Computed values

V_O–Cl complex near the a-Al2O3/bixbyite In2O3(001) interface, a-Al2O3 side of interface 1, d = 0.1 Å
functional: HISS
remark: one site in one model; a nearby site is lower; a lower state of another sort isn't counted; a lower structure may be missing; not checked against measurements
energy gained by binding a free Cl atom with the Fermi level at the top of the valence band of bixbyite In2O3: -0.80 eV
energy released on binding a free Cl atom with the Fermi level in the middle of the band gap of bixbyite In2O3: 0.97 eV

interstitial Au in amorphous Ta2N, seeded in the largest open-volume sites and relaxed, site-averaged
functional: r²SCAN
remark: this method missed its lab check; a learned potential made the glass; other atoms move most in some hops; the glass settled further at some sites; some hops don't start from their lowest state; single hops understate the barrier to diffusion
energy barrier of the most facile single hop: 1.76 eV
solution energy at the saddle point of the lowest-barrier hop, relative to bulk Au: 1.96 eV

OH-terminated amorphous SiO2 (4.1 OH nm⁻²), reaction O-H* + Hf(MeCp)2Me(OMe) → O-Hf(MeCp)2Me* + MeOH (Hf(MeCp)2Me(OMe) = methoxo(methyl)bis(methylcyclopentadienyl)hafnium) at a full inhibitor layer of butylphosphonic acid (bound by BuPO3H2 + OH* → PC4H10O3* + H2O; 3.4 per nm²), less one molecule per cell,, 1.45 nm² surface unit cell
functional: rev-vdW-DF2//r²SCAN+rVV10
remark: not checked against measurements; a spectator ligand has slipped on or left its metal; from a constrained structure, not a true saddle; one patch of a glass that a learned potential made; the slab has a lower form
apparent barrier (transition state vs. separated reactants): 0.77 eV
activation barrier relative to the adsorbed state: 1.61 eV
ETS(inhibited) − ETS(uninhibited), each at its best site: 1.50 eV

bare (100)-oriented silicon surface with asymmetric dimers in a primitive (2×2) pattern, surface Si atom (bonded to 3 Si, and to Si of the adsorbate; 0.3 Å below the adsorbate-free surface's top heavy atom) beside reacted SiBr4 (split into Br3Si (on Si) and Br (on Si)), surface coverage 0.85 nm⁻²
functional: HSE06 ΔSCF on r²SCAN+rVV10 geometries
remark: its lab check passed, but had no case like this; other products may be lower
EB(Si 2p3/2) (adsorbate-free surface E_vac = 0, calibrated to one experimental line): 104.61 eV
silicon 2p3/2 core-electron binding energy shift (ΔCEBE) from the same level in the substrate: 0.32 eV

Si(001)-2x1:Cl, reaction H2(g) + Cl* → H* + HCl(g) (exchange with a surface group; the two bonds swap partners) at a surface Ge atom next to Si, surface cell area 2.36 nm²
functional: r²SCAN+rVV10
remark: not checked against measurements
adsorption energy before reaction, E(adsorbed) − E(separated): -0.03 eV

gas-phase reaction IrCp(cod) + H2 → IrH(cod) + CpH, cod: 1,5-cyclooctadiene
functional: PBE0-D3(BJ)
remark: not checked against measurements
ΔH_rxn at 298 K: 231.9 kJ mol⁻¹
reaction entropy at 298 K and 1 bar: 68 J/(mol K)

clean Cu(111) surface, reaction C6H13S* → C6H12 + SH* at a full inhibitor layer of hexanethiol (bound by HexSH → C6H13S* + ½ H2; 6.1 per nm²), 1.48 nm² surface unit cell
functional: rev-vdW-DF2//r²SCAN+rVV10
remark: r2SCAN+rVV10 missed its lab check on layers' densities and losses
ΔE_rxn (separated products): 1.61 eV

loss of NCO from gas-phase LaCl2(NCO)⁺ to form LaCl2⁺
functional: ωB97M-V//ωB97X-D3(BJ)
remark: not checked against measurements
reaction energy for dissociation at 0 K: 1.26 eV

amorphous InGaZnO4 with 6.9 OH per nm², surface Ga atom (bonded to 4 O, and to F of the adsorbate; 1.5 Å below the adsorbate-free surface's top heavy atom) beside reacted F2 (split into F (on Ga and Zn) and F (on Ga)), coverage 0.86 per nm²
functional: r²SCAN on r²SCAN+rVV10 geometries
remark: one small patch, and a learned potential made the glass; the surface is metastable, as it has a lower form; other products may be lower
net Bader charge of the gallium atom in the ground state: 1.97 e
final-state Bader charge of Ga, including the core-hole charge: 2.36 e

(0001) generalized stacking fault at a displacement of ½ × 1/3[1-100] in random hcp Ru0.667W0.333, no segregation
functional: RPBE on r²SCAN geometries
remark: not checked against measurements
GSFE: 544 mJ/m²

amorphous WO3, OH coverage 4.1 nm⁻² (native WOx model), inhibitor layer of (dimethylamino)trimethylsilane (bound by SiMe3(NMe2) + H* → SiC3H9* + C2H7N), 1.46 nm² surface unit cell
functional: HSE06-D3(BJ)//r²SCAN+rVV10
remark: r2SCAN+rVV10 missed its lab check on layers' densities and losses; one patch of a glass that a learned potential made; sensitive to the site
reaction energy per added molecule from 0 to 0.7 per nm²: -1.36 eV
reaction energy per added molecule from 0.7 to 1.4 per nm²: -1.22 eV
reaction energy per added molecule from 1.4 to 2 per nm²: -1.14 eV
reaction energy per added molecule from 2 to 2.7 per nm²: -0.53 eV
reaction energy per added molecule from 2.7 to 3.4 per nm²: 0.88 eV

Pt(MeCp)(CH3)3 adsorbed on Pt(111)
functional: rev-vdW-DF2
remark: this method missed its lab check on binding energies
harmonic-oscillator adsorption free energy at 10 Pa, 200 °C: -0.03 eV
harmonic-oscillator adsorption free energy at 10 Pa, 300 °C: 0.27 eV
harmonic-oscillator adsorption free energy at 10 Pa, 400 °C: 0.57 eV

a-InGaZnO (In:Ga:Zn = 5:1:3), O atom (bonded to 4 In; 3.02 Å from the defect) at an O vacancy (charge +2; the missing O was bonded to 2 In and 1 Zn; nearest metals Zn at 2.2 Å, In at 2.3 Å, In at 2.7 Å, Zn at 3.2 Å and In at 3.3 Å)
functional: r²SCAN
remark: such values missed their lab check; a learned potential made the glass
¹⁷O QCC (C_Q): -3.18 MHz
asymmetry parameter η of the electric field gradient tensor: 0.42

O_i in a-In-Ga-O (In:Ga = 1:2), site relaxing to a peroxide at q = 0, first O: d(O–Ga) = 1.97, 1.99 Å, second O: d(O–Ga) = 2.13 Å, d(O–In) = 2.23 Å
functional: HSE06 (relaxed in HSE06)
remark: a learned potential made the glass; not checked against measurements, and a related check on crystals missed; one site in one model
trap depth Ec − Et (-1/0): 0.51 eV
trap depth Ec − Et (-2/-1): 1.54 eV
trap level Et − Ev (-2/0): 2.00 eV
trap level Et − Ev (-1/0): 2.52 eV
trap level Et − Ev (-2/-1): 1.49 eV

gas-phase reaction VI4 → VI3 + I
functional: CCSD(T)//PBE0-D3(BJ)
remark: the program warned about an electronic state
bond-breaking enthalpy at 298 K: 191.9 kJ mol⁻¹

clean Ir(111) surface, O atom (bonded to H and C, and to Ir of the surface) of intact adsorbed iPrOH, surface coverage 0.98 nm⁻²
functional: r²SCAN on r²SCAN+rVV10 geometries
net Bader charge of the oxygen atom in the ground state: -1.15 e
final-state Bader charge of O, including the core-hole charge: -0.82 e
Bader electron gain ΔN of the adsorbate in response to core ionization (overestimates the transferred charge): 0.40

monoclinic HfO2(-111) hydroxylated to 2.3 bridged and 2.3 terminal OH groups/nm², Hf atom (in C9H21HfO3; bonded to 3 O, and to 2 O of the surface) of the adsorbed product of the step O-H* + Hf(OiPr)4 → O-Hf(OiPr)3* + iPrOH, surface coverage 0.76 nm⁻²
functional: HSE06 ΔSCF on r²SCAN+rVV10 geometries
remark: its lab check passed, but had no case like this; its calibration, in a metal, may not carry over; the product may have lower forms; less sure for a transition metal in a compound
EB(Hf 4f7/2) (adsorbate-free surface E_vac = 0, calibrated to one experimental line): 21.26 eV

a-InGaZnO (In:Ga:Zn = 1:1:4), Ga atom (bonded to 4 O; 3.27 Å from the defect) at an O vacancy holding two H (charge +2; as one H on metal and a hydroxyl; the missing O was bonded to 1 Ga and 2 Zn; nearest metals Ga at 1.8 Å, Zn at 1.9 Å, Zn at 2.9 Å, Ga at 3.3 Å and Zn at 3.4 Å)
functional: HSE06 on r²SCAN geometries
remark: such values missed their lab check; a learned potential made the glass
⁷¹Ga quadrupole coupling constant (C_Q): -8.9 MHz

SrIn2 [P63/mmc], r2SCAN structure
functional: PBEsol
ballistic-limit conductance per cross-sectional area, current crossing the (0001) plane: 0.0726 ×10¹⁵ S/m²
ballistic-limit conductance per cross-sectional area, current crossing the (10-10) plane: 0.126 ×10¹⁵ S/m²
ballistic-limit conductance per cross-sectional area, current crossing the (11-20) plane: 0.127 ×10¹⁵ S/m²
ballistic-limit conductance per cross-sectional area, current crossing the (10-11) plane: 0.118 ×10¹⁵ S/m²

single Rh atom on unsupported graphene with one V_C point defect, at its adsorption site
functional: r²SCAN+rVV10
Bader charge on the Rh atom: 0.44 e
Rh magnetic moment (Hirshfeld): 0.32 Bohr magnetons
net spin moment: 1 Bohr magnetons
closest Rh–C distance: 1.88 Å

SiCl2 adsorbed on Rh(111)
functional: rev-vdW-DF2
shortest Cl-Rh distance (adsorbate Cl, surface Rh): 2.51 Å
shortest Si-Rh distance (adsorbate Si, surface Rh): 2.28 Å
longest intra-adsorbate Cl-Si bond length: 2.19 Å

MgF2(110) facet, reaction Mg(NH3)* + 2 F* → Mg vacancy + MgF2(NH3)(g) at a top Mg atom (originally bonded to 5 F), surface unit cell of 1.58 nm²
functional: ωB97M-V//r²SCAN+rVV10
remark: not checked against measurements
energy cost of releasing the etch product from the surface into the gas phase: 6.10 eV

the gas-phase dissociation CoCl(CO) → CoCl + CO
functional: ωB97M-V//ωB97X-D3(BJ)
remark: not checked against measurements; unsure, as CCSD(T) disagrees
BDE(0 K): 1.56 eV

nitrided SiO2 on 4H-SiC(11-20), Si atom (bonded to 4 C at 1.88 to 1.90 Å; 6.8 Å into the 4H-SiC from the interface) in a stack
functional: r²SCAN ΔSCF on HSE06 geometries
remark: atoms' shifts narrowly missed their lab check; one small model of the interface; the frozen core made Si's shifts 12% too large in test molecules
Si 2p CLS vs. mean BE inside 4H-SiC: -0.01 eV

gas-phase ion-pair formation e⁻ + ZnMe(iPr) → Zn(iPr)⁺ + CH3⁻ + e⁻
functional: PBE0-D3(BJ)//ωB97X-D3(BJ)
remark: not checked against measurements
thermochemical threshold at 0 K: 9.71 eV

NbP (niobium phosphide) [I41md, #109]
functional: PBEsol on rescaled r²SCAN geometries
bulk electronic density of states at EF: 0.0484 states/(eV atom)

a-InGaZnO (In:Ga:Zn = 1:4:1), Ga atom (bonded to 6 O; to 5 O without the defect; 3.97 Å from the defect) at an O vacancy (charge +2; the missing O was bonded to 1 In and 2 Ga; nearest metals Ga at 2.4 Å, In at 2.5 Å, Ga at 2.9 Å, Ga at 2.9 Å and Ga at 3.3 Å)
functional: HSE06 on r²SCAN geometries
remark: such values missed their lab check; a learned potential made the glass; the sign means little, as η is near 1
⁷¹Ga quadrupole coupling constant (C_Q): 11.6 MHz

[Ca(C2H3O2)(H2O)6]⁺ in aqueous solution, dodecahedral, singlet, ligand bound by 2 carboxyl O; ligand, in any protonation state: acetate
functional: ωB97M-V/SMD//B3LYP-D4 with no outer waters
highest occupied molecular orbital (HOMO) energy: -10.126 eV
E(LUMO) (may correspond to a diffuse state): 0.390 eV
continuum solvation energy: -371.9 kJ mol⁻¹
dipole moment relative to the centre of mass: 15.82 D

gaseous Hf(NMe2)(OH), name: (dimethylamido)(hydroxo)hafnium
functional: ωB97M-V without VV10//ωB97X-D3(BJ)
remark: not checked against measurements
orientationally averaged static electronic polarizability: 17.0 Å³

bare (10-10) surface of GaN, etch step *GaF + HF(g) → *GaF-F + H (on 1 N) (HF splitting its H-F bond; once the site has reacted with 1 HF), 0.99 nm² supercell
functional: HSE06-D3(BJ)//r²SCAN+rVV10
remark: not checked against measurements; other bonds change too
ΔE_rxn from isolated reactants to product: -2.19 eV

gaseous Zn(NEtMe)2, name: bis(ethylmethylamido)zinc
functional: ωB97X-D3(BJ)
zero-point vibrational energy (ZPVE): 6.007 eV

capture of a free electron by vapor-phase WOF4(AsH3) with dissociation to WOF4⁻ + AsH3
functional: PBE0-D3(BJ)//ωB97X-D3(BJ)
remark: not checked against measurements
thermochemical threshold at 0 K: -1.94 eV